Computed values

A vacancy on the Ge sublattice in orthorhombic zinc germanium nitride was studied in r2SCAN with HSE06 band edges (remark: further charges may be stable), where its number of singly occupied orbitals in the +4 charge state equals 0.00, its number of singly occupied orbitals in the +3 charge state equals 1, its number of singly occupied orbitals in the +2 charge state equals 0.00, its number of singly occupied orbitals in the +1 charge state equals 1, its number of singly occupied orbitals in the 0 charge state equals 0.00 and its number of singly occupied orbitals in the -2 charge state equals 2.

An Al atom occupying a Si lattice site in Mg2SiSe4 [Pnma, no. 62] was studied in r2SCAN with HSE06 band edges (remark: further charges may be stable), where its number of singly occupied orbitals in the 0 charge state equals 1 and its number of singly occupied orbitals in the -1 charge state equals 0.00.

Within r2SCAN with HSE06 band edges, Sb on Se's site in Na2Se3 [Pnma] (site 4c at 0.38 0.25 0.2) is found to have a number of singly occupied orbitals in the +1 charge state of 0.00, a number of singly occupied orbitals in the 0 charge state of 1 and a number of singly occupied orbitals in the -1 charge state of 0.00.

A N atom occupying a Se lattice site in Sr6SeS5 [C2/m, no. 12] was studied in r2SCAN+rVV10 with HSE06 band edges, where its number of singly occupied orbitals in the +1 charge state equals 2, its number of singly occupied orbitals in the 0 charge state equals 1 and its number of singly occupied orbitals in the -1 charge state equals 0.00.

Within r2SCAN+rVV10 with HSE06 band edges, V on Zn's site in SrZn2Sb2 [P-3m1] (remark: further charges may be stable) is found to have a number of singly occupied orbitals in the 0 charge state of 3.

Within r2SCAN with HSE06 band edges, Mg vacancy in MgBeSe2 [I-42d] (remark: further charges may be stable) is found to have a number of singly occupied orbitals in the +2 charge state of 0.00, a number of singly occupied orbitals in the 0 charge state of 0.00, a number of singly occupied orbitals in the -1 charge state of 1 and a number of singly occupied orbitals in the -2 charge state of 0.00.

A H interstitial in MgTeO4 [P2/c, no. 13] was studied in r2SCAN with HSE06 band edges (remark: further charges may be stable), where its number of singly occupied orbitals in the +1 charge state equals 0.00 and its number of singly occupied orbitals in the 0 charge state equals 1.

Within r2SCAN with HSE06 band edges, a Ta atom occupying a Mo lattice site in BaMo3O10 (barium trimolybdate) [P2_1/c, no. 14] (Wyckoff position 4e at (0.33, 0.65, 0.63)) (remark: further charges may be stable) is found to have a number of singly occupied orbitals in the +2 charge state of 1, a number of singly occupied orbitals in the +1 charge state of 0.00 and a number of singly occupied orbitals in the -1 charge state of 0.00.

Within r2SCAN with HSE06 band edges, a H interstitial in double perovskite calcium magnesium tungstate (remark: further charges may be stable) is found to have a number of singly occupied orbitals in the +1 charge state of 0.00 and a number of singly occupied orbitals in the 0 charge state of 1.

Within r2SCAN with HSE06 band edges, an O atom occupying a F lattice site in Na4AgF5 [Immm, no. 71] (Wyck. 2d, x/a = 0.5, y/b = 0, z/c = 0.5) (remark: further charges may be stable) is found to have a number of singly occupied orbitals in the 0 charge state of 1 and a number of singly occupied orbitals in the -1 charge state of 0.00.

Within r2SCAN+rVV10 with HSE06 band edges, a vacancy on the O sublattice in C4H4BrN2NaO3 [C2/c, no. 15] (8f site at (0.15, 0.12, 0.37)) (remark: further charges may be stable) is found to have a number of singly occupied orbitals in the +1 charge state of 1 and a number of singly occupied orbitals in the 0 charge state of 0.00.

Sn on Ga's site in Ga2SiS [I-42d] was studied in r2SCAN with HSE06 band edges, where its number of singly occupied orbitals in the +1 charge state equals 0.00, its number of singly occupied orbitals in the 0 charge state equals 1 and its number of singly occupied orbitals in the -1 charge state equals 0.00.

Within r2SCAN with HSE06 band edges, a Rb-on-Ba antisite in RbBaScSi3O9 [P2_1/c, no. 14] (remark: further charges may be stable) is found to have a number of singly occupied orbitals in the 0 charge state of 1 and a number of singly occupied orbitals in the -1 charge state of 0.00.

Al on Ge's site in TiGe2O6 [C2/c] was studied in r2SCAN with HSE06 band edges, where its number of singly occupied orbitals in the +2 charge state equals 1, its number of singly occupied orbitals in the +1 charge state equals 0.00, its number of singly occupied orbitals in the 0 charge state equals 1 and its number of singly occupied orbitals in the -1 charge state equals 0.00.

Within r2SCAN+rVV10 with HSE06 band edges, an In atom occupying a Cd lattice site in MgCdTe2 [P3m1, no. 156] is found to have a number of singly occupied orbitals in the +1 charge state of 0.00, a number of singly occupied orbitals in the 0 charge state of 1 and a number of singly occupied orbitals in the -1 charge state of 0.00.

A Sb atom occupying a Te lattice site in sulvanite-type copper tantalum telluride was studied in r2SCAN+rVV10 with HSE06 band edges, where its number of singly occupied orbitals in the 0 charge state equals 1 and its number of singly occupied orbitals in the -1 charge state equals 0.00.